amorphous Si3N4 with 4.3 F and 4.3 NH per nm², band of the N-H stretch of NH bonded to two Si (2 modes per cell), computational cell 1.2 nm² in area / r²SCAN+rVV10 (remark: one small patch, and a learned potential made the glass) / mean length of the stretching bonds: 1.010 Å / Cartesian force constant between the bond's two atoms (along the bond): 43.0 eV/Å²
amorphous SiO2 with 4.1 OH per nm², band of the symmetric N-C stretch of CH3 bonded to N (one mode per cell) at the reacting site after the step O-H* + SiMe3(NMe2) → O-SiMe2(NMe2)* + CH4, 1.5 nm² cell / rev-vdW-DF2 (remark: one small patch, and a learned potential made the glass; the product may have lower forms) / mean length of the stretching bonds: 1.479 Å
amorphous InGaZnO4 slab bearing 6.9 OH per square nanometer of surface, band of the Si-H stretch of SiH3 bonded to O (the highest in wavenumber of 3 such; one mode per cell) at the reacting site after the step O-H* + SiH3(NiPr2) → O-SiH3* + HNiPr2, computational cell 1.2 nm² in area / rev-vdW-DF2 (remark: one small patch, and a learned potential made the glass; the product may have lower forms) / mean length of the stretching bonds: 1.491 Å
Ru(0001), with a quarter layer of O in hcp hollows (2×2), band of the Ti-Cl stretch of Cl bonded to Ti (one mode per cell) at the reacting site after the step TiCl4 → TiCl3* + Cl*, computational cell 1.0 nm² in area / r²SCAN+rVV10 (remark: the product may have lower forms) / mean length of the stretching bonds: 2.212 Å / Cartesian force constant between the bond's two atoms (along the bond): 13.4 eV/Å² / share of the named motion in the band: 76 %
Mo(110), with half a layer of O in threefold hollows (2×1), band of the antisymmetric Mo-O stretch of O bonded to three Mo and Si (the higher in wavenumber of 2 such; one mode per cell) at the reacting site after the step SiMe3(NMe2) → SiMe3* + NMe2*, 1.1 nm² cell / PBEsol (remark: the product may have lower forms) / mean length of the stretching bonds: 2.131 Å
Si(001)-(2×1):H surface (termination intact outside the sites involved), band of the antisymmetric Ge-H stretch of GeH3 bonded to Ge (2 modes per cell) at the reacting site after the step Ge2H6(g) → Ge2H5* + H* (at the two atoms of one dimer (bare Si and bare Ge)), computational cell 2.4 nm² in area / rev-vdW-DF2 (remark: the product may have lower forms) / mean length of the stretching bonds: 1.540 Å
uncovered (111) face of aluminum, band of the Al-N stretch of N bonded to Al and two C (mixed with the symmetric N-C stretch of CH3 bonded to N; one mode per cell) at the reacting site after the step SiMe3(NMe2) → SiMe3* + NMe2*, computational cell 1.1 nm² in area / PBEsol (remark: the product may have lower forms) / mean length of the stretching bonds: 1.853 Å
hydroxylated (0001) surface of α-Al2O3 at a bridging OH coverage of 15.3 nm⁻², band of the O-H stretch of weakly hydrogen-bonded OH bonded to two Al (2 modes per cell) at the reacting site before the step O-H* + O-HfCl3* → (O)2HfCl2* + HCl (earlier: HfCl4 binds at O-H and loses Cl as HCl), computational cell 1.4 nm² in area / r²SCAN+rVV10 / mean length of the stretching bonds: 0.964 Å / Cartesian force constant between the bond's two atoms (along the bond): 47.7 eV/Å² / hydrogen-bond length from H to Cl: 2.33 Å
amorphous HfO2 with 6.7 OH per nm², band of the Hf-Cl stretch of Cl bonded to Hf (mixed with the antisymmetric Hf-O stretch of OH bonded to two Hf; the higher in wavenumber of 2 such; one mode per cell) at the reacting site after the step O-HfCl3* + H2O → O-HfCl2(OH)* + HCl (earlier: HfCl4 binds at O-H and loses Cl as HCl), 1.2 nm² cell / r²SCAN+rVV10 (remark: one small patch, and a learned potential made the glass; the product may have lower forms) / mean length of the stretching bonds: 2.369 Å / Cartesian force constant between the bond's two atoms (along the bond): 12.3 eV/Å²
uncovered (111) face of platinum, band of the symmetric Pt-O stretch of O bonded to three Pt (mixed with the Pt-O stretch of O bonded to Pt and Ru; one mode per cell) at the reacting site after the step RuO4 → RuO3* + O*, computational cell 1.1 nm² in area / PBEsol (remark: the product may have lower forms) / mean length of the stretching bonds: 2.028 Å
uncovered (111) face of iridium, band of the antisymmetric C-H stretch of CH3 bonded to N (the highest in wavenumber of 3 such; one mode per cell) at the reacting site after the step Hf(NMe2)4 → Hf(NMe2)3* + NMe2*, computational cell 1.0 nm² in area / rev-vdW-DF2 (remark: the product may have lower forms) / mean length of the stretching bonds: 1.097 Å
adsorbate-free monoclinic ZrO2(-111), band of the Mo-O stretch of O bonded to Mo and two Zr (one mode per cell) at the reacting site after the step MoO2Cl2 → MoO2Cl* + Cl*, computational cell 1.3 nm² in area / rev-vdW-DF2 (remark: the product may have lower forms) / mean length of the stretching bonds: 1.848 Å